Calculated properties

| formula | space group | case | functional | remark | cell spin magnetic moment [μ_B] | maximum local spin moment [μ_B] |
|---|---|---|---|---|---|---|
| Ge3Si3N8 | Pm | Al substituting for Si (site 2 of 3), 1 in 6 | PBE | doubtful: the moment doesn't fit the electron count, so bands are partly filled on this k-mesh | 0.506 | 0.216 |
| zinc-blende InP | F-43m | neutral In vacancy, 32-atom cell | PBE+D4 | doubtful: the moment doesn't fit the electron count, so bands are partly filled on this k-mesh | 1.885 | 0.154 |
| alpha-Si3N4 | P31c | neutral N vacancy (site 3 of 4), 28-atom cell | BLYP | doubtful | 0.498 | 0.093 |
| LaScSi2O7 | C2 | N substituting for O (site 3 of 4), 4.76% N | PBE | - | 1 | 0.532 |